Calculated properties

We ran PBEsol on rhombohedral Ga<sub>2</sub>O<sub>3</sub> (gallium sesquioxide) (#167) (corundum-type structure, in shear on (0001) along [1-100], other stresses relaxed) (remark: not checked against measurements) and found that its engineering shear strain at the peak stress is 21 %.
When AuSn (P63/mmc) (NiAs-type structure, in shear on (0001) along [1-100], other stresses relaxed) is calculated with PBEsol (remark: not checked against measurements), the engineering shear strain at the peak stress is 14 %.
We ran PBEsol on Zr (P63/mmc) (in shear on (10-10) along [-12-10], other stresses relaxed) (remark: not checked against measurements) and found that its engineering shear strain at the peak stress is 7.0 %.
When cubic Ru (elemental ruthenium) (#225) (in shear on (111) along [-1-12], other stresses relaxed) is calculated with r2SCAN (remark: not checked against measurements; in r2SCAN an instability sets in before the peak), the engineering shear strain at the peak stress is 24.5 %.
We ran PBEsol on PtCoO2 (R-3m) (delafossite structure, in shear on (0001) along [0-110], other stresses relaxed) (remark: not checked against measurements) and found that its engineering shear strain at the peak stress is 35 %.
When orthorhombic ZrO<sub>2</sub> (zirconium(IV) oxide) (#29) (polar orthorhombic structure, axes b < c < a, in shear on (001) along [010], other stresses relaxed) is calculated with RPBE (remark: not checked against measurements; the crystal gives way abruptly), the engineering shear strain at the peak stress is 8.8 %.
We ran rev-vdW-DF2 on hexagonal WSe<sub>2</sub> (tungsten(IV) selenide) (#194) (2H polytype, in shear on (0001) along [2-1-10], other stresses relaxed) (remark: not checked against measurements) and found that its engineering shear strain at the peak stress is 7.0 %.
We ran PBEsol on orthorhombic Cu<sub>3</sub>Sn (#59) (D0a structure, axes b < c < a, in shear on (001) along [010], other stresses relaxed) (remark: not checked against measurements) and found that its engineering shear strain at the peak stress is 12.2 %.
When cubic AlSb (aluminium antimonide) (#216) (in shear on (111) along [1-10], other stresses relaxed) is calculated with PBEsol (remark: not checked against measurements), the engineering shear strain at the peak stress is 24.5 %.
We ran PBEsol on Ag3Sn (Pmmn) (D0a structure, axes b < c < a, in shear on (010) along [100], other stresses relaxed) (remark: not checked against measurements) and found that its engineering shear strain at the peak stress is 12 %.
We ran RPBE on orthorhombic Rh<sub>2</sub>Si (#62) (Co2Si-type structure, axes b < a < c, in shear on (101) along [010], other stresses relaxed) (remark: not checked against measurements) and found that its engineering shear strain at the peak stress is 14 %.